First-principles data

monoclinic potassium thallium zinc iodide KTlZnI4 (P21/m); r²SCAN+rVV10; band centre from the valence band top (filled shells, Zn 3d) -6.04 eV; electrons per atom (filled shells, I 5p) 5.5; band centre from the valence band top (filled shells, I 5p) -1.24 eV
NaCs2SbCl6 double perovskite; r²SCAN+rVV10; band centre from the valence band top (filled shells, Cl 3p) -2.26 eV
monoclinic rubidium potassium scandium bromide Rb2KScBr6 (P21/c); r²SCAN+rVV10; band centre from the valence band top (filled shells, Br 4p) -0.95 eV
monoclinic CrIn2GeSe6 (C2/c); r²SCAN+rVV10; band centre from the valence band top (filled shells, Ge 4s) -7.60 eV; electrons per atom (filled shells, Ge 4p) 2.1; electrons per atom (filled shells, Se 4p) 4.5; band centre from the valence band top (filled shells, Se 4p) -2.97 eV
monoclinic bismuth copper sulfide Bi5CuS8 (C2); r²SCAN; band centre from the valence band top (filled shells, S 3p) -3.18 eV
MnSb2Se4 (C2/m); r²SCAN+rVV10; band centre from the valence band top (filled shells, Se 4p) -3.03 eV
Cs2InSb (Amm2); r²SCAN+rVV10; band centre from the valence band top (filled shells, Sb 5s) -8.33 eV; electrons per atom (filled shells, Sb 5p) 4.0; band centre from the valence band top (filled shells, Sb 5p) -1.35 eV
orthorhombic potassium sodium bismuth antimonide K2NaBiSb2 (Ibam); r²SCAN+rVV10; band centre from the valence band top (filled shells, Sb 5s) -8.74 eV; electrons per atom (filled shells, Sb 5p) 4.1; band centre from the valence band top (filled shells, Sb 5p) -1.84 eV
triclinic RbH2ICl8 (P-1); r²SCAN+rVV10; band centre from the valence band top (filled shells, Cl 3p) -1.62 eV
monoclinic Tl2SHBr (P21/m); r²SCAN+rVV10; band centre from the valence band top (filled shells, S 3p) -2.57 eV; electrons per atom (filled shells, Br 4p) 5.4; band centre from the valence band top (filled shells, Br 4p) -2.00 eV
orthorhombic cesium gold uranium sulfide CsAuUS3 (Cmcm); r²SCAN+rVV10; band centre from the valence band top (filled shells, U 5f) -0.77 eV; electrons per atom (filled shells, S 3p) 4.6; band centre from the valence band top (filled shells, S 3p) -3.22 eV
Ba2Cu2NpSe5 (C2/m); r²SCAN+rVV10; band centre from the valence band top (filled shells, Np 5f) -1.11 eV; electrons per atom (filled shells, Se 4p) 4.9; band centre from the valence band top (filled shells, Se 4p) -2.74 eV
monoclinic NbCs2TeS2 (C2/m); r²SCAN+rVV10; band centre from the valence band top (filled shells, Te 5p) -1.68 eV; electrons per atom (filled shells, S 3p) 4.7; band centre from the valence band top (filled shells, S 3p) -3.01 eV
Hg3SnTe2Cl6 (C2/m); r²SCAN+rVV10; band centre from the valence band top (filled shells, Te 5s) -10.21 eV; electrons per atom (filled shells, Te 5p) 4.4; band centre from the valence band top (filled shells, Te 5p) -1.40 eV; electrons per atom (filled shells, Cl 3p) 5.5; band centre from the valence band top (filled shells, Cl 3p) -1.94 eV
monoclinic cesium copper thorium selenide Cs2Cu2ThSe4 (C2/m); r²SCAN+rVV10; band centre from the valence band top (filled shells, Th 5f) -1.84 eV; electrons per atom (filled shells, Se 4p) 4.8; band centre from the valence band top (filled shells, Se 4p) -2.98 eV
Rb2CmCl5 (Pnma); r²SCAN+rVV10; band centre from the valence band top (filled shells, Cl 3p) -1.24 eV
monoclinic CeSeBr (P21/c); r²SCAN+rVV10; band centre from the valence band top (filled shells, Br 4p) -3.73 eV
rhombohedral NbFr3TeS3 (R3m); r²SCAN+rVV10; band centre from the valence band top (filled shells, S 3p) -1.34 eV
KAuThSe3 (Cmcm); r²SCAN+rVV10; band centre from the valence band top (filled shells, Th 5f) -1.28 eV; electrons per atom (filled shells, Se 4p) 4.6; band centre from the valence band top (filled shells, Se 4p) -2.28 eV
Rb2KAlCl6 (Fm-3m); r²SCAN+rVV10; band centre from the valence band top (filled shells, Cl 3p) -1.33 eV
monoclinic cerium iron chloride CeFe2Cl8 (C2/m); r²SCAN+U+rVV10; band centre from the valence band top (filled shells, Cl 3p) -2.62 eV
tetragonal ZnK2SiTe4 (I-42m); r²SCAN+rVV10; band centre from the valence band top (filled shells, Te 5s) -10.36 eV; electrons per atom (filled shells, Te 5p) 4.7; band centre from the valence band top (filled shells, Te 5p) -1.75 eV
monoclinic rubidium lithium protactinium telluride Rb2LiPaTe4 (P2/m); r²SCAN+rVV10; band centre from the valence band top (filled shells, Te 5s) -9.84 eV; electrons per atom (filled shells, Te 5p) 4.6; band centre from the valence band top (filled shells, Te 5p) -1.45 eV
monoclinic calcium lanthanum silver selenide CaLaAgSe3 (P21/m); r²SCAN+rVV10; band centre from the valence band top (filled shells, Se 4p) -2.22 eV